First-principles data

Q: What does transition-state theory on optB88-vdW//r2SCAN+rVV10 (no better than guessing on published processes) give for the initial uptake of Mo(CO)6 after the inhibitor butanoic acid (100 Pa; a layer with a one-molecule gap in each cell wherever it stays) on bare Mo(110) versus amorphous SiO2 with 4.1 OH per nm² (precursor at 10 Pa) (remark: r2SCAN+rVV10 missed its lab check on sticking probabilities; first steps on ideal surfaces, not a film's selectivity; one patch of a glass that a learned potential made; the limits are for a further step that takes 1 s or no time; the slab has a lower form; this approach missed its lab check on selectivity; uptake on Mo(110) is rough; uptake on SiO2 is rough)?
A: The lower limit of log10 r_uptake(Mo(110)) − log10 r_uptake(SiO2) at 150 °C is 2.7 and the upper limit of log10(R_Mo(110)/R_SiO2) for uptake at 150 °C is 7.7.